DFT results

Q: What does rev-vdW-DF2 give for an ordered monolayer of the phosphonic acid C12H27O3P (R-PO(OH)2 → RPO3H* + ½ H2, R = dodecyl) on clean TiN(100) surface (4.48 molecules/nm², 2 per cell) (remark: this kind of calculation missed its lab check)?
A: The monolayer thickness d between the uppermost atoms of the uncoated substrate and of the molecules, neglecting H is 15.2 Å.

Q: What does rev-vdW-DF2 give for an ordered monolayer of the phosphonic acid C8H19O3P (R-PO(OH)2 → RPO3H* + ½ H2, R = octyl) on bare Mo(110) (3.58 molecules per nm², 1 per cell) (remark: this kind of calculation missed its lab check)?
A: The monolayer thickness d between the uppermost atoms of the uncoated substrate and of the molecules, neglecting H is 10.2 Å.

Q: What does rev-vdW-DF2 give for an ordered monolayer of the phosphonic acid C6H7O3P (R-PO(OH)2 → RPO3H* + H*, R = phenyl, H* on a surface anion) on bare monoclinic HfO2(001) (3.79 molecules per nm², 2 per cell) (remark: this kind of calculation missed its lab check; includes a rearrangement of the surface)?
A: The monolayer thickness d between the uppermost atoms of the uncoated substrate and of the molecules, neglecting H is 5.2 Å.

Task: estimate the rev-vdW-DF2 result for an ordered monolayer of the carboxylic acid C9H18O2 (R-COOH → RCOO* + H*, R = octyl, H* on a surface anion) on pristine m-WO$_{3}$(001) (3.69 molecules/nm², 2 per cell) (remark: this kind of calculation missed its lab check; protons moved, so the layer isn't quite the equation's product).
Answer: monolayer thickness d between the uppermost atoms of the uncoated substrate and of the molecules, neglecting H 7.7 Å

Q: What does rev-vdW-DF2 give for an ordered monolayer of the alkyne C14H26 (Si-H* + R-C≡CH → Si-CH=CHR*, R = dodecyl) on Si(100)-(2×1), with one H on each dimer atom (3.38 molecules per nm², 2 per cell) (remark: this kind of calculation missed its lab check)?
A: The monolayer thickness d between the uppermost atoms of the uncoated substrate and of the molecules, neglecting H is 10.9 Å.

Task: estimate the rev-vdW-DF2 result for an ordered monolayer of the carboxylic acid C13H10O2 (R-COOH → RCOO* + ½ H2, R = biphenyl-4-yl) on clean Cu(111) single-crystal surface (5.21 molecules/nm², 2 per cell) (remark: this kind of calculation missed its lab check).
Answer: monolayer thickness d between the uppermost atoms of the uncoated substrate and of the molecules, neglecting H 11.1 Å

Q: What does rev-vdW-DF2 give for an ordered monolayer of the carboxylic acid C11H5F17O2 (R-COOH → RCOO* + ½ H2, R = 1H,1H,2H,2H-perfluorodecyl) on bare W(110) (2.83 molecules per nm², 1 per cell) (remark: this kind of calculation missed its lab check)?
A: The monolayer thickness d between the uppermost atoms of the uncoated substrate and of the molecules, neglecting H is 12.9 Å.

Task: estimate the rev-vdW-DF2 result for an ordered monolayer of the alcohol C8H18O (R-OH → RO* + H*, R = octyl, H* on a surface anion) on pristine α-Al$_{2}$O$_{3}$(0001) (5.11 molecules/nm², 1 per cell) (remark: this kind of calculation missed its lab check).
Answer: monolayer thickness d between the uppermost atoms of the uncoated substrate and of the molecules, neglecting H 11.6 Å

Task: estimate the rev-vdW-DF2 result for an ordered monolayer of the aminosilane C16H37NSi (O-H* + R-SiMe2(NMe2) → O-SiMe2R* + HNMe2, R = dodecyl) on hydroxylated α-quartz SiO$_{2}$(0001) (9.7 geminal silanols/nm²) (1.95 molecules/nm², 2 per cell) (remark: this kind of calculation missed its lab check).
Answer: monolayer thickness d between the uppermost atoms of the uncoated substrate and of the molecules, neglecting H 8.1 Å

Q: What does rev-vdW-DF2 give for an ordered monolayer of the phosphonic acid C8H19O3P (R-PO(OH)2 → RPO3* + H2, R = octyl) on clean Co(0001) single-crystal surface (3.81 molecules/nm², 1 per cell) (remark: this kind of calculation missed its lab check)?
A: The monolayer thickness d between the uppermost atoms of the uncoated substrate and of the molecules, neglecting H is 10.0 Å.

Q: What does rev-vdW-DF2 give for an ordered monolayer of the thiol C2H6S (R-SH → RS* + ½ H2, R = ethyl) on clean Ta(110) single-crystal surface (4.35 molecules/nm², 1 per cell) (remark: this kind of calculation missed its lab check)?
A: The monolayer thickness d between the uppermost atoms of the uncoated substrate and of the molecules, neglecting H is 4.0 Å.

Task: estimate the rev-vdW-DF2 result for an ordered monolayer of the phosphonic acid C8H19O3P (R-PO(OH)2 → RPO3H* + H*, R = octyl, H* on a surface anion) on adsorbate-free anatase TiO$_{2}$(101) (3.45 molecules/nm², 2 per cell) (remark: this kind of calculation missed its lab check).
Answer: monolayer thickness d between the uppermost atoms of the uncoated substrate and of the molecules, neglecting H 9.0 Å

Task: estimate the rev-vdW-DF2 result for an ordered monolayer of the alcohol C8H18O (R-OH → RO* + ½ H2, R = octyl) on bare Ru(0001) (3.97 molecules per nm², 1 per cell) (remark: this kind of calculation missed its lab check).
Answer: monolayer thickness d between the uppermost atoms of the uncoated substrate and of the molecules, neglecting H 9.0 Å

Q: What does rev-vdW-DF2 give for an ordered monolayer of the alcohol C18H38O (R-OH → RO* + H*, R = octadecyl, H* on a surface anion) on bare Cu2O(111) (4.84 molecules per nm², 3 per cell) (remark: this kind of calculation missed its lab check; a non-stoichiometric surface may be more stable; not every molecule is bonded to the surface; protons moved, so the layer isn't quite the equation's product; includes a rearrangement of the surface)?
A: The monolayer thickness d between the uppermost atoms of the uncoated substrate and of the molecules, neglecting H is 20.6 Å.